DFT results

When Al2N3Y (P-3m1, no. 164) is calculated with PET-MAD-S 1.6+D3(BJ) (machine-learned potential), the atomic volume is 10.2 Å3/atom.